{"compound": "HfScCo", "space_group": "Ima2, No. 46", "method": "SCAN+rVV10", "remark": "doubtful", "energy of mixing from Sc2Co and Hf2Co in the I4/mcm structure [meV/atom]": 27.02}